DFT results

D022 TaAl3 [I4/mmm], -3.6% biaxial strain in the (110) plane by DFT-PBEsol => strain normal to the (110) plane 1.288 %
MgCN2 [R-3m] by DFT-r2SCAN => electron effective mass 0.94 electron masses
BeWO4 [F-43m] by PET-OMat-S (machine-learned potential) => bulk modulus 82 GPa
PbGaSiH [P3m1] by PET-OMat-S (machine-learned potential) (remark: doubtful: it relaxed to a cell whose proportions differ from the given one's by over 8%) => volume 19.9 Å³ per atom